WC gives ZnMg3Se4 [R-3m, rhombohedral] a hole effective mass (harmonic mean over directions) of 0.581 mₑ.